DFT results

## amorphous In-Zn mixed oxide with a molar In-to-Zn ratio of 2:1, H atom (neighbours Zn at 1.66 Å (which has 4 O), Zn at 1.91 Å (4 O), In at 2.35 Å (4 O); nearest O at 2.60 and 2.82 Å) at an O vacancy holding one H (charge 0; as H on metal; the missing O was bonded to 2 In and 1 Zn; nearest metals In at 2.1 Å, In at 2.2 Å, Zn at 2.8 Å, In at 3.5 Å and Zn at 3.7 Å)
HSE06 on r2SCAN geometries results
remark: a learned potential made the glass; it may ionize in a larger cell; this form is never the stable one in HSE06
s contribution to the local spin moment in the PAW sphere: 0.007 electrons

## amorphous Ga-Zn mixed oxide with a molar Ga-to-Zn ratio of 5:1, Ga atom (neighbours O at 1.84, 1.86, 1.86 and 1.86 Å; nearest metal Ga at 2.75 Å; 4.21 Å from the defect) at an O vacancy with one H 2.3 Å away (charge 0; as H on metal; the missing O was bonded to 3 Ga; the metals nearest to the vacant site are Ga at 1.6 Å, Ga at 1.7 Å, Ga at 1.9 Å, Zn at 3.2 Å and Ga at 3.3 Å)
HSE06 on r2SCAN geometries results
remark: a learned potential made the glass; this form is never the stable one in HSE06
s contribution to the local spin moment in the PAW sphere: 0.003 electrons
p contribution to the atom's net spin in its projector augmented-wave (PAW) sphere: 0.003 electrons
d-projected spin population within the atomic PAW sphere: 0.000 electrons

## amorphous InGaZnO4 of low density (5.53 g/cm³), In atom (neighbours O at 2.14, 2.15, 2.18, 2.25 and 2.31 Å; nearest metal Ga at 3.13 Å; 2.06 Å from the defect) at an O vacancy with one H 2.1 Å away (charge 0; as H on metal; the missing O was bonded to 2 In and 1 Zn; the metals nearest to the vacant site are In at 2.1 Å, In at 2.1 Å, Zn at 2.4 Å, Zn at 3.6 Å and Zn at 3.6 Å)
LAK on r2SCAN geometries results
remark: a learned potential made the glass; the structure isn't a minimum in HSE06; it may ionize in a larger cell; this form is never the stable one in HSE06
s contribution to the local spin moment in the PAW sphere: 0.049 electrons
p contribution to the atom's net spin in its projector augmented-wave (PAW) sphere: 0.033 electrons
d-projected spin population within the atomic PAW sphere: 0.005 electrons

## amorphous In-Ga mixed oxide with a molar In-to-Ga ratio of 1:5, In atom (neighbours O at 2.08, 2.09, 2.15, 2.23, 2.38 and 2.40 Å; nearest metal Ga at 2.96 Å; 6.86 Å from the defect) at an O vacancy holding one H (charge 0; as H on metal; the missing O was bonded to 3 Ga; nearest metals Ga at 2.1 Å, Ga at 2.3 Å, Ga at 2.5 Å, Ga at 3.2 Å and In at 3.4 Å)
r2SCAN meta-GGA results
remark: a learned potential made the glass; this form is never the stable one in HSE06
s contribution to the local spin moment in the PAW sphere: 0.002 electrons
p contribution to the atom's net spin in its projector augmented-wave (PAW) sphere: 0.000 electrons
d-projected spin population within the atomic PAW sphere: 0.000 electrons

## non-crystalline In–Ga–Zn oxide with [In]:[Ga]:[Zn] = 1:2:1, Ga atom (neighbours O at 1.84, 1.89, 1.94, 2.04 and 2.04 Å; nearest metal Zn at 2.83 Å; 4.02 Å from the defect) at an O vacancy with one H 2.0 Å away (charge 0; as H on metal; the missing O was bonded to 2 Ga and 1 Zn; the metals nearest to the vacant site are Ga at 1.6 Å, Zn at 2.1 Å, Ga at 2.3 Å, Ga at 3.1 Å and Zn at 3.1 Å)
LAK on r2SCAN geometries results
remark: a learned potential made the glass; this form is never the stable one in HSE06
s contribution to the local spin moment in the PAW sphere: 0.001 electrons
p contribution to the atom's net spin in its projector augmented-wave (PAW) sphere: 0.002 electrons
d-projected spin population within the atomic PAW sphere: 0.001 electrons

## non-crystalline In–Ga–Zn oxide with [In]:[Ga]:[Zn] = 2:3:1, O atom (neighbours Ga at 1.86 Å (which has 4 O), Ga at 1.95 Å (5 O), In at 2.13 Å (4 O); 3.25 Å from the defect) at an O vacancy holding one H (charge 0; as H on metal; the missing O was bonded to 2 In and 2 Ga; nearest metals Ga at 2.0 Å, Ga at 2.0 Å, In at 2.5 Å, In at 2.5 Å and In at 3.5 Å)
HSE06 on r2SCAN geometries results
remark: a learned potential made the glass; this form is never the stable one in HSE06
s contribution to the local spin moment in the PAW sphere: 0.006 electrons
p contribution to the atom's net spin in its projector augmented-wave (PAW) sphere: 0.042 electrons

## amorphous Ga2O3, Ga atom (neighbours O at 1.84, 1.84 and 1.86 Å; H at 1.56 Å; nearest metal Ga at 3.04 Å; 1.56 Å from the defect) at an O vacancy holding one H (charge 0; as H on metal; the missing O was bonded to 4 Ga; nearest metals Ga at 1.7 Å, Ga at 2.2 Å, Ga at 2.2 Å, Ga at 2.3 Å and Ga at 3.4 Å)
HSE06 on r2SCAN geometries results
remark: a learned potential made the glass; this form is never the stable one in HSE06
s contribution to the local spin moment in the PAW sphere: 0.008 electrons
p contribution to the atom's net spin in its projector augmented-wave (PAW) sphere: 0.011 electrons
d-projected spin population within the atomic PAW sphere: 0.003 electrons

## amorphous In-Ga mixed oxide with a molar In-to-Ga ratio of 1:1, In atom (neighbours O at 2.07, 2.13, 2.21, 2.23, 2.27 and 2.30 Å; nearest metal Ga at 3.02 Å; 4.58 Å from the defect) at an O vacancy with one H 3.1 Å away (charge 0; as H on metal; the missing O was bonded to 1 In and 2 Ga; the metals nearest to the vacant site are Ga at 1.9 Å, Ga at 2.2 Å, In at 2.2 Å, Ga at 2.6 Å and Ga at 3.5 Å)
LAK on r2SCAN geometries results
remark: a learned potential made the glass; it may ionize in a larger cell; this form is never the stable one in HSE06
s contribution to the local spin moment in the PAW sphere: 0.004 electrons
p contribution to the atom's net spin in its projector augmented-wave (PAW) sphere: 0.001 electrons
d-projected spin population within the atomic PAW sphere: 0.000 electrons

## non-crystalline In–Ga–Zn oxide with [In]:[Ga]:[Zn] = 4:1:1, O atom (neighbours Ga at 1.90 Å (which has 3 O), In at 2.12 Å (5 O), In at 2.47 Å (6 O); 3.36 Å from the defect) at an O vacancy holding one H (charge 0; as H on metal; the missing O was bonded to 3 In; nearest metals In at 1.9 Å, In at 2.3 Å, In at 2.8 Å, In at 3.1 Å and Ga at 3.1 Å)
r2SCAN meta-GGA results
remark: a learned potential made the glass; the structure isn't a minimum in HSE06; this form is never the stable one in HSE06
s contribution to the local spin moment in the PAW sphere: 0.008 electrons
p contribution to the atom's net spin in its projector augmented-wave (PAW) sphere: 0.090 electrons

## non-crystalline In–Ga–Zn oxide with [In]:[Ga]:[Zn] = 3:2:1, Ga atom (neighbours O at 1.84, 1.85 and 1.87 Å; nearest metal In at 2.89 Å; 1.88 Å from the defect) with the most spin in its sphere at an O vacancy with one H 3.4 Å away (charge 0; as H on metal; the missing O was bonded to 2 In and 2 Ga; the metals nearest to the vacant site are Ga at 1.9 Å, In at 2.0 Å, Zn at 2.2 Å, Ga at 2.9 Å and Zn at 3.7 Å)
HSE06 on r2SCAN geometries results
remark: a learned potential made the glass; this form is never the stable one in HSE06
s contribution to the local spin moment in the PAW sphere: 0.072 electrons
p contribution to the atom's net spin in its projector augmented-wave (PAW) sphere: 0.078 electrons
d-projected spin population within the atomic PAW sphere: 0.015 electrons

## amorphous In-Ga-Zn oxide (In:Ga:Zn = 1:4:1), H atom (neighbours Ga at 1.62 Å (which has 3 O), Ga at 1.88 Å (4 O); nearest O at 2.54 and 2.65 Å) at an O vacancy holding one H (charge 0; as H on metal; the missing O was bonded to 3 Ga and 1 Zn; nearest metals Ga at 1.7 Å, Ga at 1.9 Å, Ga at 2.5 Å, Zn at 2.7 Å and Ga at 3.6 Å)
LAK on r2SCAN geometries results
remark: a learned potential made the glass; it may ionize in a larger cell; this form is never the stable one in HSE06
s contribution to the local spin moment in the PAW sphere: 0.002 electrons

## amorphous Ga-Zn oxide (Ga:Zn = 1:2), O atom (neighbours Zn at 1.88 Å (which has 2 O), Zn at 1.99 Å (4 O), Zn at 2.10 Å (5 O), Zn at 2.13 Å (4 O); 2.88 Å from the defect) at an O vacancy holding one H (charge 0; as H on metal; the missing O was bonded to 2 Ga and 1 Zn; nearest metals Zn at 1.6 Å, Ga at 1.9 Å, Ga at 2.1 Å, Zn at 3.1 Å and Zn at 3.5 Å)
r2SCAN meta-GGA results
remark: a learned potential made the glass; this form is never the stable one in HSE06
s contribution to the local spin moment in the PAW sphere: 0.003 electrons
p contribution to the atom's net spin in its projector augmented-wave (PAW) sphere: 0.057 electrons

## amorphous Ga-Zn mixed oxide with a molar Ga-to-Zn ratio of 2:1, O atom (neighbours Ga at 1.86 Å (which has 3 O), Ga at 1.87 Å (4 O), Ga at 2.06 Å (5 O); 2.69 Å from the defect) at an O vacancy with one H 3.6 Å away (charge 0; as H on metal; the missing O was bonded to 2 Ga and 1 Zn; the metals nearest to the vacant site are Ga at 1.6 Å, Ga at 1.8 Å, Zn at 2.1 Å, Ga at 3.2 Å and Ga at 3.3 Å)
LAK on r2SCAN geometries results
remark: a learned potential made the glass; this form is never the stable one in HSE06
s contribution to the local spin moment in the PAW sphere: 0.006 electrons
p contribution to the atom's net spin in its projector augmented-wave (PAW) sphere: 0.071 electrons